With r2SCAN+rVV10, we obtain for CsInTe2 (C2/c) an E$_{coh}$ of 3.02 eV atom⁻¹.